Calculated properties

| Compound | Case | Method | Remark | Result |
|---|---|---|---|---|
| (100)-oriented Si<sub>0.5</sub>Ge<sub>0.5</sub> in the 2×1 dimer reconstruction with one chemisorbed H at every dimer atom | O atom (in C5H11O2; bonded to C, and to Si of the surface) of reacted tBuCOOH (turned into C5H11O2 (with H from the slab, on Si)), adsorption density 0.82 nm⁻² | r2SCAN on r2SCAN+rVV10 geometries | one random arrangement of the alloy; other products may be lower | initial-state Bader charge of O (no core hole) -1.41 e; q<sub>Bader</sub>(O) with the core hole (hole charge included) -0.83 e; Bader electrons gained by the adsorbate upon core-hole creation (overestimates the charge transfer) 0.21 |
| gas-phase ion-pair formation e⁻ + c-C5HF7 → C5HF6⁺ (SMILES F[C]1C(F)=CC(F)(F)C1(F)F) + F⁻ + e⁻ | parent molecule: 1,3,3,4,4,5,5-heptafluorocyclopentene | B2GP-PLYP-D3(BJ)//ωB97X-D3(BJ) | not checked against measurements | thermochemical threshold at 0 K 9.89 eV |
| pair of neutral Rb and Lu atoms in vacuum | CM-frame energies, classical scattering off the repulsive wall of the lowest electronic state found | scalar-relativistic MP2 | not checked against measurements | transport cross section at 100 eV 5.09 Å²; transport cross section at 300 eV 3.18 Å²; transport cross section at 1000 eV 1.77 Å²; transport cross section at 3000 eV 0.989 Å² |
| SiFI3 adsorbed on C49 TiSi2(021) with Si termination (a < c < b setting) | - | r2SCAN+rVV10//rev-vdW-DF2 | the same calculation in rev-vdW-DF2 missed its lab check on binding energies; some starts fell apart, so it may be short-lived | free energy of adsorption with harmonic vibrational contributions at 200 °C and 10 Pa 0.78 eV; free energy of adsorption with harmonic vibrational contributions at 300 °C and 10 Pa 1.05 eV; free energy of adsorption with harmonic vibrational contributions at 400 °C and 10 Pa 1.31 eV |
| missing O atom with 2 H atoms added, near the boundary of amorphous Al<sub>2</sub>O<sub>3</sub> on amorphous SiO<sub>2</sub> | z = 0.6 Å into amorphous Al<sub>2</sub>O<sub>3</sub>, with z = 0 at interface 1 | HISS | one site in one model; a metastable level in HSE06; includes a wider rearrangement of the stack; the same calculation in HSE06 missed its lab check | thermodynamic charge-state transition energy (+2/+1) measured from the valence band top of amorphous Al<sub>2</sub>O<sub>3</sub> 5.61 eV; thermodynamic charge-state transition energy (+1/0) measured from the valence band top of amorphous Al<sub>2</sub>O<sub>3</sub> 2.03 eV |
| 2H-AlN | vanadium at the Al position, charge +2, atom: N with 1 V at 1.83 Å and 3 Al at 1.98 Å, 1.8 Å from the defect | PBEsol ΔSCF on r2SCAN geometries | such values missed their lab check | N 1s core-electron binding energy shift (ΔCEBE) relative to the pristine lattice 1.79 eV |
| bare amorphous Al<sub>2</sub>O<sub>3</sub> substrate | F atom (bonded to Al of the surface; accepting an H bond from O) of reacted HF (split into F (on Al) and H (on O)), adsorption density 0.90 nm⁻² | HSE06 ΔSCF on r2SCAN+rVV10 geometries | not checked against measurements; one small patch, and a learned potential made the glass; other products may be lower | E<sub>B</sub>(F 1s) − E<sub>B</sub>(F 1s, F bonded to H in HF gas) -3.12 eV |
| In-Ga-Zn oxide (amorphous, 3:2:1 metal atomic ratio) | O atom (bonded to 3 In and 1 Zn at 1.93 to 2.30 Å), pristine structure from quench run 1 | LAK on r2SCAN geometries | such values missed their lab check; a learned potential made the glass; the sign means little, as η is near 1 | ¹⁷O C_Q -1.94 MHz |